Computed values

## tetragonal CuSrO₂, partner: Pt(111)
a learned potential, on a structure that it relaxed and DFT didn't results
adhesion work with the platinum (111) surface predicted by a machine-learned interatomic potential on its own optimized geometry, without DFT optimization: 1.61 J/m2
MLIP wetting ratio with Pt(111) (MLIP-relaxed structure, no DFT relaxation): 0.37
ML-potential excess energy per unit area of the interface with Pt(111) (relaxed with the same potential only, not with DFT): 2.12 J/m2

## orthorhombic MnZn₂O₃ in Pmc2₁, partner: Pt(111), face: (1 0 0)
a learned potential, on a structure that it relaxed and DFT didn't results
adhesion work with the platinum (111) surface predicted by a machine-learned interatomic potential on its own optimized geometry, without DFT optimization: 1.80 J/m2
MLIP wetting ratio with Pt(111) (MLIP-relaxed structure, no DFT relaxation): 0.41
ML-potential excess energy per unit area of the interface with Pt(111) (relaxed with the same potential only, not with DFT): 2.62 J/m2